compound  space group  case  method  M_tot per cell [μB]  largest single-site spin moment (m_max) [μB]
Na2HgBr4  Cmmm  neutral Hg vacancy, 28-atom cell  DFT-LDA  1.998  0.221